First-principles data

## tantalum metal [P42/mnm], interstitial Ni (Ni(i)) diffusion
r2SCAN meta-GGA results
Bader charge of Ni in the lowest-energy configuration: -1.41 e
magnetic moment of the nickel atom in the minimum-energy configuration: 0 Bohr magnetons
relaxation volume in the lowest-energy state: 12.7 Å3
minimum Ni-Ta distance in the ground state: 2.24 angstrom